Simulation summary

GGA-PBEsol gives MgSc (Pm-3m) (on the lattice of MgAg) a bulk modulus B0 of 112 GPa.
CHGNet 0.3.0 (machine-learned potential) gives L12 Pt3Ga a bulk modulus B0 of 210 GPa.
LDA predicts that B2 CuZn has a bulk modulus B0 of 154 GPa. Experiment gives it a bulk modulus of 116.1 GPa (298 K, adiabatic, from single-crystal elastic constants, ultrasonic).
Stillinger-Weber (force field) predicts that Cd3S2Te (P3m1) has a bulk modulus B0 of 53 GPa.